{"formula": "Cu5Zn", "sg": "C2/m", "xc": "r2SCAN", "interband ε_2 at 3 eV": 6.0, "interband ε_2 at 5 eV": 6.7}
{"formula": "BaMg2RhIn", "sg": "P4/mmm", "xc": "r2SCAN", "interband ε_2 at 3 eV": 14, "interband ε_2 at 5 eV": 4.4}
{"formula": "CoRhIr2", "sg": "I4/mmm", "xc": "r2SCAN", "interband ε_2 at 3 eV": 17, "interband ε_2 at 5 eV": 5.6}
{"formula": "ErRuSi", "sg": "Pnma", "xc": "r2SCAN", "interband ε_2 at 3 eV": 15, "interband ε_2 at 5 eV": 8.1}
{"formula": "Y2IrSn2", "sg": "C2/m", "xc": "r2SCAN", "interband ε_2 at 3 eV": 14, "interband ε_2 at 5 eV": 8.9}
{"formula": "Y5CS5", "sg": "C2/m", "xc": "r2SCAN", "interband ε_2 at 0.5 eV": 1.5, "interband ε_2 at 0.75 eV": 1.7, "interband ε_2 at 1 eV": 1.2, "interband ε_2 at 1.25 eV": 1.2, "interband ε_2 at 1.5 eV": 1.2, "interband ε_2 at 2 eV": 2.6}
{"formula": "SrSn4", "sg": "Imma", "xc": "r2SCAN", "interband ε_2 at 0.5 eV": 123, "interband ε_2 at 0.75 eV": 92, "interband ε_2 at 1 eV": 56, "interband ε_2 at 1.25 eV": 44, "interband ε_2 at 1.5 eV": 32, "interband ε_2 at 2 eV": 22}
{"formula": "Zr6Zn23", "sg": "Fm-3m", "xc": "r2SCAN", "interband ε_2 at 0.5 eV": 60, "interband ε_2 at 0.75 eV": 33, "interband ε_2 at 1 eV": 40, "interband ε_2 at 1.25 eV": 50, "interband ε_2 at 1.5 eV": 31, "interband ε_2 at 2 eV": 26}
{"formula": "MgPt12In3", "sg": "P4/mmm", "xc": "r2SCAN", "interband ε_2 at 0.5 eV": 45, "interband ε_2 at 0.75 eV": 37, "interband ε_2 at 1 eV": 33, "interband ε_2 at 1.25 eV": 26, "interband ε_2 at 1.5 eV": 28, "interband ε_2 at 2 eV": 41}
{"formula": "Ca2Mg3Ga2", "sg": "C2/m", "xc": "r2SCAN", "interband ε_2 at 0.5 eV": 74, "interband ε_2 at 0.75 eV": 45, "interband ε_2 at 1 eV": 38, "interband ε_2 at 1.25 eV": 37, "interband ε_2 at 1.5 eV": 26, "interband ε_2 at 2 eV": 15}
{"formula": "PrRu2P2", "sg": "I4/mmm", "xc": "r2SCAN", "interband ε_2 at 0.5 eV": 14, "interband ε_2 at 0.75 eV": 20, "interband ε_2 at 1 eV": 17, "interband ε_2 at 1.25 eV": 11, "interband ε_2 at 1.5 eV": 14, "interband ε_2 at 2 eV": 12}
{"formula": "Pd3PtCu3", "sg": "R-3", "xc": "r2SCAN", "interband ε_2 at 3 eV": 11, "interband ε_2 at 5 eV": 5.4}
{"formula": "Hf2MnRh", "sg": "P4/mmm", "xc": "r2SCAN", "interband ε_2 at 0.5 eV": 25, "interband ε_2 at 0.75 eV": 25, "interband ε_2 at 1 eV": 25, "interband ε_2 at 1.25 eV": 21, "interband ε_2 at 1.5 eV": 24, "interband ε_2 at 2 eV": 22}
{"formula": "Ba2CaAu4Sn3", "sg": "P-4m2", "xc": "r2SCAN", "interband ε_2 at 0.5 eV": 50, "interband ε_2 at 0.75 eV": 40, "interband ε_2 at 1 eV": 24, "interband ε_2 at 1.25 eV": 20, "interband ε_2 at 1.5 eV": 14, "interband ε_2 at 2 eV": 19}
{"formula": "Zr2Ti3S2", "sg": "C2/m", "xc": "r2SCAN", "interband ε_2 at 0.5 eV": 66, "interband ε_2 at 0.75 eV": 55, "interband ε_2 at 1 eV": 42, "interband ε_2 at 1.25 eV": 33, "interband ε_2 at 1.5 eV": 26, "interband ε_2 at 2 eV": 23}
{"formula": "MgNi2Ga", "sg": "P4/mmm", "xc": "r2SCAN", "interband ε_2 at 3 eV": 9.6, "interband ε_2 at 5 eV": 7.8}
{"formula": "Y4Pd15Sn", "sg": "P4/mmm", "xc": "r2SCAN", "interband ε_2 at 0.5 eV": 42, "interband ε_2 at 0.75 eV": 25, "interband ε_2 at 1 eV": 16, "interband ε_2 at 1.25 eV": 13, "interband ε_2 at 1.5 eV": 17, "interband ε_2 at 2 eV": 19}
{"formula": "BaAg", "sg": "Pm-3m", "xc": "r2SCAN", "interband ε_2 at 0.5 eV": 1.6, "interband ε_2 at 0.75 eV": 1.3, "interband ε_2 at 1 eV": 1.6, "interband ε_2 at 1.25 eV": 3.7, "interband ε_2 at 1.5 eV": 6.0, "interband ε_2 at 2 eV": 4.5}
{"formula": "HfCo4Ag", "sg": "F-43m", "xc": "r2SCAN", "interband ε_2 at 3 eV": 14, "interband ε_2 at 5 eV": 8.8}
{"formula": "BaNiZn11", "sg": "C2/m", "xc": "r2SCAN", "interband ε_2 at 3 eV": 12, "interband ε_2 at 5 eV": 4.4}
{"formula": "CaIr6Ge3Si", "sg": "P-6m2", "xc": "r2SCAN", "interband ε_2 at 0.5 eV": 49, "interband ε_2 at 0.75 eV": 26, "interband ε_2 at 1 eV": 26, "interband ε_2 at 1.25 eV": 30, "interband ε_2 at 1.5 eV": 25, "interband ε_2 at 2 eV": 19}
{"formula": "La4CoIr", "sg": "Cmmm", "xc": "r2SCAN", "interband ε_2 at 3 eV": 11, "interband ε_2 at 5 eV": 5.4}
{"formula": "Zr6TaIn5", "sg": "Cmmm", "xc": "r2SCAN", "interband ε_2 at 3 eV": 15, "interband ε_2 at 5 eV": 9.9}
{"formula": "Mo2Pd3Pt2", "sg": "C2/m", "xc": "r2SCAN", "interband ε_2 at 3 eV": 23, "interband ε_2 at 5 eV": 6.9}